LAK predicts that Zr on the Ta site (3-fold site) in Ta2NbN3 in P-6 (1 in every 12 substituted) (remark: doubtful: it includes the strain energy of another functional's geometry) has an energy of substitution of -0.68 eV.